Relaxed structures from a DFT study of W on Al's site in Al2SbAs (P-4m2)

They can include metastable forms and reference structures, such as a clean host or a free molecule. Learned potentials proposed many of the starting structures, and made any amorphous part.

A periodic cell (Al47As24Sb24W, charge -1, atomic moments summing to 2.8 μB), relaxed in r2SCAN+rVV10:
96
Lattice="0 8.3578 11.8363 8.3578 -12.5367 0 8.3578 12.5367 0" pbc="T T T"
Sb 8.353 -12.405 0.015
Sb 8.356 -8.501 0.009
Sb 4.176 -4.176 0.007
Sb 8.356 -4.223 0.015
Sb 12.535 -4.176 0.006
Sb 8.357 -0.007 0.008
Sb 8.357 4.188 -0.001
Sb 8.358 8.406 0.009
Al 8.357 -6.358 1.58
Al 4.175 -2.08 1.6
Al 8.357 -2.109 1.598
Al 12.538 -2.08 1.599
Al 4.254 2.09 1.598
Al 8.358 2.092 1.6
Al 12.461 2.088 1.598
Al 4.173 6.259 1.591
Al 8.357 6.291 1.587
Al 12.539 6.258 1.591
Al 8.356 10.532 1.589
W 8.361 -10.451 1.847
As 6.269 -6.284 2.955
As 10.443 -6.282 2.958
As 6.267 -2.093 2.964
As 10.445 -2.093 2.965
As 2.242 2.092 2.994
As 6.311 2.089 2.974
As 10.404 2.088 2.976
As 14.476 2.087 2.989
As 6.268 6.272 2.953
As 10.445 6.272 2.954
As 6.268 10.462 2.963
As 10.443 10.462 2.964
Al 6.268 -4.193 4.317
Al 10.443 -4.192 4.319
Al 2.104 0.018 4.33
Al 6.273 -0.002 4.332
Al 10.44 -0.003 4.334
Al 14.61 0.018 4.33
Al 2.106 4.167 4.328
Al 6.272 4.184 4.324
Al 10.439 4.183 4.325
Al 14.611 4.164 4.323
Al 6.267 8.366 4.314
Al 10.443 8.366 4.315
Sb 8.357 -8.364 5.904
Sb 8.355 -4.187 5.92
Sb 4.188 -0.011 5.936
Sb 8.356 -0.003 5.934
Sb 12.527 -0.011 5.936
Sb 4.191 4.188 5.929
Sb 8.356 4.183 5.924
Sb 12.525 4.19 5.924
Sb 4.179 8.348 5.915
Sb 12.532 8.35 5.913
Sb 8.354 8.365 5.917
Sb 8.358 12.549 5.909
Al 8.356 -6.282 7.515
Al 8.356 -2.098 7.524
Al 4.183 2.093 7.516
Al 8.357 2.094 7.525
Al 12.532 2.096 7.514
Al 4.19 6.266 7.527
Al 8.355 6.275 7.518
Al 12.522 6.268 7.523
Al 4.171 10.435 7.52
Al 12.541 10.436 7.52
Al 8.355 10.461 7.511
Al 8.357 14.632 7.514
As 6.263 -2.1 8.879
As 10.448 -2.098 8.879
As 6.266 2.094 8.885
As 10.449 2.094 8.884
As 2.092 6.266 8.877
As 6.275 6.273 8.892
As 10.436 6.273 8.889
As 14.618 6.263 8.875
As 6.267 10.447 8.88
As 10.444 10.446 8.878
As 6.268 14.631 8.878
As 10.445 14.631 8.878
Al 6.284 -0.009 10.24
Al 10.428 -0.008 10.242
Al 2.088 4.183 10.242
Al 6.268 4.178 10.248
Al 10.442 4.179 10.247
Al 14.625 4.182 10.243
Al 2.067 8.357 10.247
Al 10.445 8.36 10.248
Al 14.641 8.354 10.244
Al 6.264 12.542 10.24
Al 10.448 12.541 10.239
Al 6.266 8.36 10.25
Sb 4.173 8.362 11.832
Sb 12.54 8.361 11.831
Sb 4.174 12.528 11.828
Sb 12.54 12.526 11.826

A periodic cell (Al47As24Sb24W, atomic moments summing to 2.3 μB), relaxed in r2SCAN+rVV10:
96
Lattice="0 8.3578 11.8363 8.3578 -12.5367 0 8.3578 12.5367 0" pbc="T T T"
Sb 8.357 -12.423 0.043
Sb 8.358 -8.469 0.041
Sb 4.182 -4.177 0.001
Sb 8.363 -4.212 0.006
Sb 12.544 -4.178 0.001
Sb 8.363 -0.005 0
Sb 8.363 8.395 0.004
Al 8.363 -6.316 1.601
Al 4.191 -2.085 1.594
Al 8.364 -2.104 1.592
Al 12.537 -2.086 1.594
Al 4.304 2.092 1.579
Al 8.366 2.094 1.589
Al 12.429 2.091 1.58
Al 4.189 6.268 1.595
Al 8.362 6.288 1.592
Al 12.536 6.268 1.593
Al 8.363 10.497 1.601
W 8.377 -10.444 1.821
As 2.256 2.094 2.944
As 14.487 2.092 2.93
As 6.268 -6.266 2.956
As 10.458 -6.264 2.958
As 6.277 -2.09 2.96
As 10.449 -2.091 2.961
As 6.328 2.092 2.984
As 10.402 2.092 2.983
As 6.276 6.272 2.961
As 10.448 6.272 2.958
As 6.268 10.449 2.957
As 10.458 10.448 2.956
Al 6.273 -4.18 4.323
Al 10.451 -4.179 4.325
Al 2.123 -0.003 4.316
Al 6.282 -0.006 4.331
Al 10.444 -0.006 4.33
Al 14.606 0.002 4.312
Al 2.122 4.189 4.319
Al 6.28 4.188 4.332
Al 10.442 4.189 4.33
Al 14.606 4.183 4.313
Al 6.273 8.361 4.323
Al 10.452 8.36 4.322
Sb 8.363 -8.356 5.889
Sb 8.361 -4.176 5.919
Sb 4.195 -0.001 5.931
Sb 8.364 -0.008 5.933
Sb 12.535 0.002 5.928
Sb 4.194 4.186 5.934
Sb 8.362 4.182 5.933
Sb 12.532 4.182 5.929
Sb 4.185 8.356 5.919
Sb 8.364 8.363 5.917
Sb 12.541 8.357 5.917
Sb 8.364 12.549 5.885
Al 8.363 -6.271 7.505
Al 8.362 -2.094 7.527
Al 4.189 2.091 7.524
Al 8.364 2.086 7.523
Al 12.538 2.091 7.523
Al 4.185 6.275 7.527
Al 8.362 6.275 7.517
Al 12.54 6.274 7.521
Al 4.186 10.444 7.517
Al 12.54 10.444 7.517
Al 8.363 10.463 7.498
Al 8.364 14.633 7.494
As 6.268 -2.093 8.881
As 10.456 -2.091 8.881
As 6.278 2.082 8.891
As 10.448 2.08 8.892
As 2.087 6.278 8.883
As 6.278 6.267 8.883
As 10.448 6.267 8.881
As 14.635 6.276 8.88
As 6.279 10.453 8.873
As 10.445 10.454 8.873
As 6.281 14.637 8.869
As 10.445 14.636 8.87
Al 2.092 4.187 10.24
Al 6.273 4.175 10.246
Al 10.452 4.176 10.244
Al 14.632 4.187 10.24
Al 6.277 8.359 10.236
Al 10.445 8.359 10.235
Al 6.28 12.548 10.23
Al 10.445 12.548 10.231
Al 6.271 -0.015 10.256
Al 10.451 -0.015 10.26
Al 2.088 8.371 10.257
Al 14.631 8.367 10.253
Sb 4.192 8.359 11.832
Sb 12.531 8.358 11.831
Sb 4.2 12.541 11.831
Sb 8.363 12.55 11.833
Sb 12.527 12.539 11.831

A periodic cell (Al23As12Sb12W, charge +2, net moment 1 μB), relaxed in HSE06 with forces of up to 0.15 eV/Å left:
48
Lattice="-4.1789 -8.3578 -5.9181 4.1789 -8.3578 5.9181 -8.3578 4.1789 5.9181" pbc="T T T"
Sb -4.167 -8.295 -5.839
As -6.314 -6.274 -3.007
Al -2.127 -12.562 -1.61
Al -6.264 -8.422 -1.592
Al -2.108 -8.408 -1.565
Al -6.263 -4.13 -1.594
Al -2.113 -4.122 -1.564
Sb -4.195 -8.348 0.004
Sb -8.373 -4.207 -0.016
Sb -4.2 -4.199 0.012
Sb 0.01 -12.597 0.077
Al -8.281 -2.088 1.531
Al -4.186 -10.44 1.583
Al -8.355 -6.29 1.582
Al -4.189 -6.281 1.612
Al -0.008 -6.268 1.594
Al -4.191 -2.101 1.586
W 0.003 -14.627 1.738
Al -0.008 -10.428 1.655
Al 0.005 -2.106 1.651
As -6.287 -10.442 2.928
As -2.09 -6.273 2.95
As -10.396 -2.089 2.938
As -2.104 -2.11 2.945
As -2.111 -10.432 2.958
As 2.101 -10.421 2.974
As -10.42 -6.283 2.969
As -6.293 -6.283 2.964
As -6.264 -2.098 2.963
Al -6.245 -12.508 4.271
Al -6.238 -8.381 4.289
Al -2.1 -8.344 4.313
Al 2.058 -8.319 4.309
Al -6.271 -4.191 4.309
Al -2.101 -4.194 4.304
Al -6.28 -0.005 4.306
Sb -0.012 -8.373 5.918
Sb -4.185 -8.335 5.917
Sb -8.356 -4.189 5.911
Sb -4.184 -4.18 5.896
Sb -0.014 -4.163 5.912
Sb -8.359 0.011 5.913
Sb -4.187 0.006 5.888
Al -0.103 -6.263 7.457
Al -4.2 -6.246 7.496
Al -4.181 -2.092 7.467
As -2.136 -6.263 8.887
As -6.251 -2.08 8.855

A periodic cell (Al23As12Sb12W, charge +1, net moment 2 μB), relaxed in HSE06 with forces of up to 0.14 eV/Å left:
48
Lattice="-4.1789 -8.3578 -5.9181 4.1789 -8.3578 5.9181 -8.3578 4.1789 5.9181" pbc="T T T"
As -6.308 -6.269 -2.962
Al -2.11 -12.554 -1.606
Al -6.269 -8.395 -1.599
Al -2.095 -8.393 -1.58
Al -6.266 -4.149 -1.599
Al -2.096 -4.14 -1.579
Sb 0.012 -16.673 0.015
Sb -4.188 -8.356 -0.004
Sb -8.355 -4.191 -0.003
Sb -4.186 -4.184 -0.001
Al -0.003 -10.454 1.63
Al -4.183 -10.443 1.581
Al -8.351 -6.281 1.586
Al -4.179 -6.273 1.591
Al -0.002 -6.268 1.59
Al -8.309 -2.088 1.559
Al -4.184 -2.096 1.587
Al 0.006 -2.081 1.629
W 0.007 -14.622 1.693
As -6.274 -10.444 2.942
As -2.087 -6.27 2.947
As -2.095 -2.102 2.949
As -2.102 -10.438 2.955
As -10.429 -6.28 2.963
As -6.272 -6.277 2.954
As -10.4 -2.091 2.974
As -6.261 -2.095 2.965
Al -6.241 -12.519 4.293
Al -6.239 -8.369 4.298
Al -2.092 -8.349 4.309
Al 2.068 -8.34 4.311
Al -6.268 -4.189 4.314
Al -2.098 -4.187 4.308
Al -6.268 0 4.313
Sb -8.346 -8.394 5.931
Sb -0.007 -8.368 5.915
Sb -4.172 -8.345 5.916
Sb -8.355 -4.195 5.918
Sb -4.18 -4.179 5.909
Sb -0.01 -4.17 5.909
Sb -8.354 0.017 5.918
Sb -4.178 -0.001 5.908
Al -4.185 -6.256 7.501
Al -0.055 -6.265 7.472
Al -4.182 -2.092 7.492
As -6.258 -6.255 8.88
As -2.105 -6.263 8.881
As -6.263 -2.088 8.868

A periodic cell (Al23As12Sb12W, charge +3), relaxed in HSE06 with forces of up to 0.21 eV/Å left:
48
Lattice="-4.1789 -8.3578 -5.9181 4.1789 -8.3578 5.9181 -8.3578 4.1789 5.9181" pbc="T T T"
As -6.249 -6.268 -3.011
Al -2.167 -12.56 -1.629
Al -6.252 -8.435 -1.58
Al -2.116 -8.419 -1.559
Al -6.244 -4.115 -1.583
Al -2.12 -4.104 -1.565
Sb -4.192 -12.515 0.011
Sb -4.191 -8.347 0.011
Sb -8.357 -4.216 -0.008
Sb -4.191 -4.207 0.022
Sb 0.018 -16.616 0.052
Sb 0.002 -12.618 0.068
Al -8.267 -2.093 1.527
Al -4.177 -10.434 1.591
Al -8.344 -6.301 1.579
Al -4.184 -6.286 1.621
Al -0.014 -6.265 1.596
Al -4.195 -2.114 1.594
W 0.015 -14.636 1.689
Al -0.003 -10.4 1.68
Al -0.001 -2.13 1.682
As -6.289 -10.436 2.929
As -10.434 -2.082 2.92
As -2.105 -10.429 2.965
As -10.413 -6.281 2.96
As -6.292 -6.281 2.966
As -2.085 -6.277 2.954
As -6.268 -2.098 2.972
As -2.106 -2.111 2.95
Al -6.191 -12.513 4.247
Al -6.199 -8.375 4.276
Al -2.089 -8.341 4.32
Al 2.014 -8.317 4.284
Al -6.261 -4.193 4.308
Al -2.092 -4.202 4.307
Al -6.273 -0.006 4.306
Sb -0.008 -8.386 5.936
Sb -4.173 -8.335 5.929
Sb -8.35 -4.189 5.901
Sb -4.176 -4.176 5.89
Sb -8.359 0.019 5.903
Sb -4.181 0.008 5.88
Al -0.086 -6.266 7.455
Al -4.176 -6.236 7.487
Al -4.173 -2.092 7.457
As -6.242 -2.075 8.846
As -2.115 -6.269 8.886
As -6.239 -6.236 8.883

A periodic cell (Al23As12Sb12W, charge -3, net moment 2 μB), relaxed in HSE06:
48
Lattice="-4.1789 -8.3578 -5.9181 4.1789 -8.3578 5.9181 -8.3578 4.1789 5.9181" pbc="T T T"
W -4.168 -5.887 -3.746
As -6.486 -6.511 -2.97
Al -2.684 -4.31 -2.066
Al -2.043 -12.526 -1.572
Al -6.339 -8.477 -1.566
Al -2.054 -8.41 -1.632
Sb -8.049 -4.221 -0.27
Sb -0.279 -4.077 -0.141
Sb -4.185 -8.325 -0.033
Sb -4.156 -12.547 0.053
Sb -0.033 -12.509 0.127
Sb -4.207 -4.148 0.105
Sb 0.033 -16.368 0.238
Al -8.32 -6.172 1.502
Al -0.01 -6.096 1.537
Al -8.184 -2.244 1.467
Al 0.038 -2.013 1.498
Al -4.193 -10.406 1.593
Al -0.009 -10.33 1.575
Al -4.176 -6.256 1.615
Al -4.11 -2.071 1.66
As -2.095 -10.358 2.927
As -10.405 -6.289 2.916
As -10.153 -2.251 2.906
As -6.275 -10.438 3.002
As 2.021 -10.362 3.017
As -6.274 -6.275 2.98
As -2.07 -6.276 2.98
As 2.053 -6.262 2.993
As -2.009 -2.155 2.983
As -6.202 -2.062 2.985
Al -1.464 -12.66 3.745
Al -2.099 -8.352 4.346
Al -6.259 -4.156 4.321
Al -6.324 -8.355 4.395
Al -2.071 -4.211 4.355
Al -6.393 0.008 4.408
Al -6.263 -12.491 4.497
Al 2.178 -8.302 4.452
Sb -8.351 -4.068 5.914
Sb -4.188 -8.37 5.965
Sb -0.01 -8.351 5.954
Sb -4.18 -4.192 5.957
Sb -4.241 -0.021 5.968
Al -4.266 -6.278 7.58
Al -0.172 -6.282 7.58
Al -4.205 -2.093 7.571
As -2.22 -6.229 8.981

A periodic cell (Al23As12Sb12W, charge -2, net moment 3 μB), relaxed in HSE06 with forces of up to 0.18 eV/Å left:
48
Lattice="-4.1789 -8.3578 -5.9181 4.1789 -8.3578 5.9181 -8.3578 4.1789 5.9181" pbc="T T T"
W -4.171 -5.929 -3.804
As -6.501 -6.439 -2.973
Al -5.695 -4.308 -1.992
Al -2.668 -4.298 -2.001
Al -2.065 -12.533 -1.598
Al -2.068 -8.403 -1.623
Al -6.324 -8.423 -1.541
Sb -8.078 -4.216 -0.222
Sb -0.273 -4.072 -0.15
Sb -4.168 -12.542 0.028
Sb -4.177 -8.328 -0.005
Sb -0.018 -12.499 0.069
Sb 0.027 -16.399 0.188
Sb -4.174 -4.148 0.171
Al -8.328 -6.184 1.523
Al -0.019 -6.1 1.526
Al -8.174 -2.22 1.479
Al 0.021 -2.011 1.503
Al -4.184 -10.43 1.601
Al -0.003 -10.342 1.565
Al -4.171 -6.276 1.653
Al -4.118 -2.042 1.688
As -2.075 -10.417 2.932
As -10.42 -6.279 2.916
As -10.18 -2.235 2.889
As -6.271 -10.446 2.987
As 2.025 -10.384 2.996
As -6.28 -6.278 2.99
As -2.061 -6.282 2.988
As 2.05 -6.261 2.966
As -6.209 -2.058 3.002
As -2.016 -2.106 2.996
Al -2.078 -8.38 4.338
Al -6.259 -4.161 4.325
Al -2.083 -4.193 4.345
Al -6.288 -8.368 4.369
Al 2.169 -8.311 4.41
Al -6.385 0.018 4.404
Al -6.253 -12.496 4.467
Sb 0.005 -8.362 5.941
Sb -8.357 -4.074 5.906
Sb -4.168 -8.372 5.95
Sb -4.18 -4.192 5.952
Sb -4.24 -0.011 5.965
Al -0.188 -6.281 7.534
Al -4.253 -6.282 7.565
Al -4.201 -2.092 7.556
As -2.206 -6.233 8.964

A periodic cell (Al23As12Sb12W, charge -1, net moment 2 μB), relaxed in HSE06 with forces of up to 0.13 eV/Å left:
48
Lattice="-4.1789 -8.3578 -5.9181 4.1789 -8.3578 5.9181 -8.3578 4.1789 5.9181" pbc="T T T"
W -4.096 -6.263 -4.023
As -6.384 -6.273 -2.992
Al -2.056 -12.544 -1.602
Al -6.284 -8.358 -1.638
Al -2.07 -8.376 -1.614
Al -6.295 -4.188 -1.638
Al -2.081 -4.163 -1.617
Sb -8.349 -8.362 0
Sb 0.001 -8.391 0.013
Sb -4.186 -8.347 -0.033
Sb -8.368 -4.174 -0.013
Sb -4.189 -4.189 -0.035
Sb -0.007 -4.149 0.013
Sb -0.034 -16.533 0.065
Sb -0.025 -12.712 0.061
Al -0.014 -10.534 1.554
Al -4.197 -10.443 1.565
Al -8.354 -6.262 1.586
Al -4.184 -6.267 1.577
Al -0.001 -6.268 1.567
Al -8.242 -2.086 1.568
Al -4.13 -2.096 1.563
Al 0.031 -2.004 1.552
As -6.278 -10.442 2.949
As -2.107 -10.447 2.934
As -2.09 -6.27 2.942
As -2.055 -2.099 2.935
As 2.055 -10.448 2.951
As -10.436 -6.27 2.954
As -6.267 -6.275 2.962
As 2.071 -6.272 2.954
As -10.233 -2.094 3.006
As -6.188 -2.089 2.957
Al -6.331 -12.513 4.345
Al -6.321 -8.371 4.343
Al -2.098 -8.365 4.301
Al 2.114 -8.357 4.318
Al -6.269 -4.179 4.317
Al -2.087 -4.176 4.304
Al -6.273 0.002 4.324
Sb -4.187 -8.351 5.904
Sb -0.003 -8.357 5.898
Sb -4.177 -4.182 5.915
Sb 0.004 -4.185 5.901
Al -4.221 -6.27 7.515
Al -0.096 -6.271 7.498
Al -4.199 -2.092 7.511
As -2.154 -6.258 8.896

A periodic cell (Al23As12Sb12W, charge -1, net moment 4 μB), relaxed in HSE06:
48
Lattice="-4.1789 -8.3578 -5.9181 4.1789 -8.3578 5.9181 -8.3578 4.1789 5.9181" pbc="T T T"
W -4.157 -6.276 -4.094
As -6.424 -6.275 -2.94
Al -2.07 -12.535 -1.615
Al -6.286 -8.339 -1.599
Al -2.059 -8.337 -1.585
Al -6.308 -4.202 -1.6
Al -2.066 -4.192 -1.583
Sb -0.028 -16.604 -0.023
Sb -8.364 -8.358 0.021
Sb -4.176 -8.346 -0.024
Sb -8.387 -4.161 0.008
Sb -4.182 -4.179 -0.032
Sb 0.016 -4.136 0.03
Al -0.012 -10.544 1.574
Al -4.19 -10.447 1.558
Al -8.355 -6.253 1.591
Al -4.177 -6.258 1.565
Al 0.002 -6.269 1.571
Al -8.27 -2.081 1.598
Al -4.132 -2.091 1.567
Al 0.032 -1.996 1.58
As -2.108 -10.467 2.944
As -6.27 -10.447 2.939
As -6.254 -6.257 2.946
As -2.09 -6.267 2.942
As -2.059 -2.073 2.95
As 2.06 -10.48 2.96
As 2.074 -6.277 2.953
As -10.432 -6.239 2.97
As -10.273 -2.085 3.009
As -6.191 -2.088 2.959
Al -6.301 -12.528 4.319
Al -6.286 -8.359 4.307
Al -2.1 -8.368 4.3
Al 2.084 -8.373 4.302
Al -6.259 -4.178 4.32
Al -2.082 -4.17 4.305
Al -6.266 0.003 4.327
Sb -8.358 -8.48 5.893
Sb -4.187 -8.364 5.901
Sb -0.007 -8.357 5.893
Sb -8.337 -4.225 5.945
Sb -4.17 -4.184 5.917
Sb 0.008 -4.189 5.895
Al -4.222 -6.281 7.504
Al -0.089 -6.275 7.496
Al -4.197 -2.092 7.511
As -2.151 -6.273 8.876

A periodic cell (Al23As12Sb12W, net moment 1 μB), relaxed in HSE06 with forces of up to 0.12 eV/Å left:
48
Lattice="-4.1789 -8.3578 -5.9181 4.1789 -8.3578 5.9181 -8.3578 4.1789 5.9181" pbc="T T T"
As -6.317 -6.271 -2.952
Al -2.085 -12.546 -1.597
Al -6.28 -8.388 -1.61
Al -2.094 -8.384 -1.59
Al -6.283 -4.157 -1.607
Al -2.094 -4.15 -1.589
Sb 0.004 -16.641 0.041
Sb 0 -12.613 0.035
Sb -4.194 -8.357 -0.009
Sb -0.005 -8.367 0.002
Sb -8.368 -4.176 -0.004
Sb -4.192 -4.179 -0.01
Sb -0.004 -4.168 0.007
Al -0.009 -10.474 1.586
Al -4.193 -10.446 1.582
Al -8.36 -6.271 1.583
Al -4.185 -6.269 1.585
Al -0.002 -6.268 1.587
Al -8.333 -2.083 1.58
Al -4.177 -2.091 1.581
Al 0.011 -2.066 1.591
W -0.001 -14.63 1.715
As -6.281 -10.445 2.949
As -2.104 -10.44 2.947
As -2.092 -6.27 2.948
As -2.089 -2.105 2.944
As 2.078 -10.438 2.958
As -10.438 -6.278 2.962
As -6.276 -6.274 2.954
As 2.084 -6.27 2.963
As -10.41 -2.091 2.988
As -6.255 -2.09 2.958
Al -6.282 -12.524 4.311
Al -6.279 -8.365 4.315
Al -2.097 -8.357 4.309
Al 2.097 -8.353 4.322
Al -6.276 -4.182 4.313
Al -2.095 -4.182 4.309
Al -6.277 0.001 4.317
Sb -0.005 -8.361 5.907
Sb -4.182 -8.35 5.91
Sb -4.184 -4.181 5.911
Sb -0.006 -4.178 5.91
Sb -4.183 -0.008 5.915
Al -4.202 -6.265 7.507
Al -0.051 -6.269 7.494
Al -4.194 -2.096 7.505
As -2.12 -6.263 8.879

A periodic cell (Al23As12Sb12W, net moment 3 μB), relaxed in HSE06:
48
Lattice="-4.1789 -8.3578 -5.9181 4.1789 -8.3578 5.9181 -8.3578 4.1789 5.9181" pbc="T T T"
W -4.159 -6.262 -4.109
As -6.427 -6.275 -3.006
Al -2.096 -12.55 -1.587
Al -6.301 -8.36 -1.615
Al -2.067 -8.366 -1.6
Al -6.302 -4.189 -1.62
Al -2.07 -4.173 -1.601
Sb -0.017 -16.626 0.03
Sb -0.008 -12.619 0.025
Sb 0.005 -8.388 0.01
Sb -4.188 -8.342 -0.038
Sb -8.365 -4.175 0.004
Sb -4.186 -4.198 -0.038
Sb 0.001 -4.152 0.014
Al -0.017 -10.492 1.602
Al -4.197 -10.438 1.561
Al -8.355 -6.268 1.589
Al -4.187 -6.272 1.577
Al -0.008 -6.269 1.58
Al -8.239 -2.084 1.571
Al -4.147 -2.102 1.562
Al 0.017 -2.046 1.6
As -2.117 -10.453 2.946
As -6.275 -10.444 2.945
As -2.096 -6.267 2.946
As -2.077 -2.09 2.947
As 2.064 -10.443 2.97
As -10.433 -6.275 2.969
As -6.27 -6.28 2.963
As 2.072 -6.271 2.956
As -10.272 -2.091 2.954
As -6.194 -2.091 2.965
Al -6.286 -12.516 4.333
Al -6.275 -8.372 4.332
Al -2.099 -8.361 4.303
Al 2.077 -8.349 4.332
Al -6.269 -4.184 4.318
Al -2.099 -4.176 4.31
Al -6.276 0.003 4.323
Sb -4.175 -8.354 5.912
Sb -0.02 -8.358 5.91
Sb -4.185 -4.183 5.915
Sb -0.018 -4.181 5.909
Sb -4.189 -0.002 5.925
Al -4.227 -6.268 7.505
Al -0.137 -6.268 7.487
Al -4.196 -2.095 7.506
As -2.174 -6.256 8.897

A periodic cell (Al23As12Sb12W, charge +2, net moment 1 μB), relaxed in DD-RSH-CAM with forces of up to 0.14 eV/Å left:
48
Lattice="-4.1789 -8.3578 -5.9181 4.1789 -8.3578 5.9181 -8.3578 4.1789 5.9181" pbc="T T T"
Sb -4.164 -8.3 -5.844
As -6.319 -6.271 -3.005
Al -2.122 -12.559 -1.612
Al -6.264 -8.418 -1.596
Al -2.104 -8.403 -1.567
Al -6.265 -4.131 -1.596
Al -2.11 -4.128 -1.568
Sb -4.194 -8.349 0.001
Sb -8.374 -4.206 -0.016
Sb -4.2 -4.199 0.011
Sb -0.003 -4.167 -0.003
Sb 0.005 -12.593 0.074
Al -8.282 -2.085 1.541
Al -4.184 -10.438 1.584
Al -8.36 -6.289 1.588
Al -4.189 -6.282 1.612
Al -0.007 -6.268 1.594
Al -4.189 -2.102 1.587
Al 0.005 -2.102 1.65
W 0.002 -14.628 1.737
Al -0.006 -10.431 1.654
As -6.282 -10.441 2.927
As -2.09 -6.274 2.947
As -10.393 -2.092 2.942
As -2.102 -2.109 2.945
As -2.11 -10.432 2.958
As 2.099 -10.423 2.977
As -10.424 -6.28 2.971
As -6.293 -6.282 2.962
As -6.26 -2.099 2.964
Al -6.25 -12.509 4.27
Al -6.245 -8.379 4.288
Al -2.098 -8.344 4.311
Al 2.064 -8.32 4.308
Al -6.275 -4.191 4.308
Al -2.099 -4.195 4.301
Al -6.283 -0.006 4.306
Sb -0.009 -8.374 5.917
Sb -4.186 -8.336 5.913
Sb -8.356 -4.191 5.914
Sb -4.184 -4.18 5.893
Sb -0.012 -4.163 5.911
Sb -4.187 0.007 5.886
Al -0.103 -6.265 7.463
Al -4.204 -6.247 7.499
Al -4.18 -2.093 7.473
As -2.139 -6.265 8.886
As -6.252 -2.079 8.856

A periodic cell (Al23As12Sb12W, charge +1, net moment 2 μB), relaxed in DD-RSH-CAM with forces of up to 0.14 eV/Å left:
48
Lattice="-4.1789 -8.3578 -5.9181 4.1789 -8.3578 5.9181 -8.3578 4.1789 5.9181" pbc="T T T"
As -6.31 -6.269 -2.961
Al -2.11 -12.554 -1.607
Al -6.27 -8.393 -1.601
Al -2.095 -8.392 -1.581
Al -6.267 -4.151 -1.6
Al -2.096 -4.142 -1.581
Sb -4.188 -8.356 -0.004
Sb -8.355 -4.19 -0.002
Sb -4.187 -4.184 -0.001
Al -0.003 -10.454 1.632
Al -4.183 -10.443 1.582
Al -8.352 -6.281 1.586
Al -4.179 -6.273 1.591
Al -0.001 -6.268 1.591
Al -8.31 -2.088 1.561
Al -4.183 -2.096 1.587
Al 0.006 -2.081 1.631
W 0.006 -14.622 1.691
As -6.274 -10.444 2.941
As -2.087 -6.27 2.947
As -2.096 -2.102 2.95
As -2.103 -10.439 2.956
As -10.428 -6.28 2.964
As -6.273 -6.277 2.954
As -10.398 -2.091 2.975
As -6.26 -2.095 2.965
Al -6.24 -12.519 4.292
Al -6.238 -8.369 4.297
Al -2.092 -8.349 4.308
Al 2.068 -8.34 4.311
Al -6.268 -4.19 4.312
Al -2.098 -4.186 4.307
Al -6.267 0 4.312
Sb -8.345 -12.498 5.932
Sb -8.346 -8.39 5.93
Sb -0.007 -8.368 5.915
Sb -4.171 -8.346 5.917
Sb -8.354 -4.195 5.918
Sb -4.18 -4.179 5.908
Sb -0.011 -4.17 5.91
Sb -8.354 0.018 5.918
Sb -4.178 -0.001 5.909
Al -4.185 -6.256 7.501
Al -0.056 -6.265 7.474
Al -4.182 -2.092 7.493
As -6.257 -6.255 8.881
As -2.106 -6.263 8.881
As -6.262 -2.088 8.868

A periodic cell (Al23As12Sb12W, charge +3), relaxed in DD-RSH-CAM with forces of up to 0.21 eV/Å left:
48
Lattice="-4.1789 -8.3578 -5.9181 4.1789 -8.3578 5.9181 -8.3578 4.1789 5.9181" pbc="T T T"
As -6.251 -6.268 -3.012
Al -2.165 -12.559 -1.629
Al -6.251 -8.433 -1.584
Al -2.116 -8.416 -1.562
Al -6.244 -4.118 -1.586
Al -2.12 -4.106 -1.568
Sb -4.191 -12.515 0.012
Sb -4.191 -8.347 0.011
Sb -8.357 -4.216 -0.008
Sb -4.191 -4.207 0.022
Sb 0.019 -16.613 0.053
Sb 0.001 -12.621 0.07
Al -8.268 -2.093 1.53
Al -4.177 -10.433 1.592
Al -8.346 -6.301 1.581
Al -4.184 -6.287 1.621
Al -0.014 -6.265 1.597
Al -4.195 -2.114 1.595
W 0.015 -14.637 1.693
Al -0.003 -10.403 1.68
Al -0.001 -2.126 1.682
As -6.288 -10.436 2.929
As -10.432 -2.082 2.919
As -2.105 -10.43 2.965
As -10.413 -6.28 2.961
As -6.292 -6.281 2.965
As -2.085 -6.278 2.953
As -6.267 -2.098 2.972
As -2.106 -2.11 2.95
Al -6.192 -12.513 4.247
Al -6.202 -8.374 4.276
Al -2.088 -8.341 4.319
Al 2.017 -8.318 4.285
Al -6.262 -4.193 4.306
Al -2.091 -4.202 4.305
Al -6.273 -0.006 4.305
Sb -0.007 -8.386 5.936
Sb -4.174 -8.335 5.928
Sb -8.35 -4.19 5.901
Sb -4.176 -4.176 5.889
Sb -8.36 0.021 5.903
Sb -4.181 0.008 5.879
Al -0.086 -6.267 7.458
Al -4.178 -6.236 7.488
Al -4.172 -2.091 7.458
As -6.241 -2.075 8.846
As -2.117 -6.27 8.887
As -6.239 -6.236 8.883

A periodic cell (Al23As12Sb12W, charge -3, net moment 4 μB), relaxed in DD-RSH-CAM:
48
Lattice="-4.1789 -8.3578 -5.9181 4.1789 -8.3578 5.9181 -8.3578 4.1789 5.9181" pbc="T T T"
W -4.166 -5.891 -3.746
As -6.485 -6.509 -2.974
Al -2.68 -4.309 -2.059
Al -2.042 -12.526 -1.575
Al -6.341 -8.475 -1.567
Al -2.056 -8.409 -1.635
Sb -8.041 -4.222 -0.275
Sb -0.287 -4.077 -0.146
Sb -4.186 -8.324 -0.035
Sb -4.154 -12.548 0.053
Sb -0.034 -12.513 0.128
Sb -4.208 -4.148 0.111
Sb 0.034 -16.364 0.238
Al -8.319 -6.171 1.501
Al -0.012 -6.095 1.538
Al -8.178 -2.244 1.465
Al 0.038 -2.012 1.497
Al -4.194 -10.406 1.593
Al -0.01 -10.329 1.575
Al -4.176 -6.259 1.619
Al -4.108 -2.068 1.664
As -2.096 -10.361 2.929
As -10.405 -6.289 2.913
As -10.152 -2.25 2.899
As -6.275 -10.438 3.002
As 2.018 -10.363 3.019
As -6.274 -6.276 2.981
As -2.069 -6.278 2.981
As 2.052 -6.264 2.993
As -2.006 -2.155 2.984
As -6.2 -2.063 2.987
Al -1.465 -12.66 3.75
Al -2.097 -8.354 4.345
Al -6.258 -4.157 4.321
Al -6.324 -8.356 4.395
Al -2.07 -4.212 4.355
Al -6.396 0.007 4.408
Al -6.262 -12.491 4.496
Al 2.179 -8.302 4.452
Sb -8.352 -4.066 5.913
Sb -4.187 -8.369 5.965
Sb -0.009 -8.35 5.956
Sb -4.18 -4.193 5.958
Sb -4.244 -0.021 5.968
Al -4.268 -6.278 7.583
Al -0.177 -6.28 7.582
Al -4.205 -2.093 7.572
As -2.223 -6.229 8.983
